Y₈ON₅ (space group #65) / r2SCAN / O–neighbour distance averaged over the 6 closest atoms 2.444 Å